Simulation summary

Q: What does LAK give for BeCd3Se4 (P-43m)?
A: The ΔE_mix vs. F-43m BeSe and F-43m CdSe is 52.66 meV/atom.

Task: estimate the PBEsol+D3(BJ) result for BeCdSe2 (beryllium cadmium selenide) (P-4m2, #115) (remark: doubtful: it includes the strain energy of another functional's geometry).
Answer: ΔE_mix vs. F-43m BeSe and F-43m CdSe 47.36 meV/atom